Calculated properties

hybrid DFT (HSE06) gives Be₂Zn₃CdS₄Te₂ (space group No. 1) a bulk modulus B0 of 65 GPa.
DFT-PBEsol predicts that BaTi₂O₅ (barium dititanate) (space group No. 59) has a bulk modulus B0 of 63 GPa.
HISS gives BaSrTe₂O₆ (space group No. 148) a bulk modulus B0 of 49 GPa.
DFT (r2SCAN) predicts that Ge₃N₂O₃ (space group No. 63) has a bulk modulus B0 of 185 GPa.
hybrid DFT (HSE06) predicts that Ca₂AuPd (space group No. 123) has a bulk modulus B0 of 52 GPa.
DFT (r2SCAN) predicts that GaAl₂N₃ (space group No. 36) has a bulk modulus B0 of 207 GPa.
PET-OMAD-S+D3(BJ) (machine-learned potential) gives KSbS₂ (space group No. 164) a bulk modulus B0 of 45 GPa.
DFT-PBEsol gives NbV₂ (space group No. 227) a bulk modulus B0 of 199 GPa.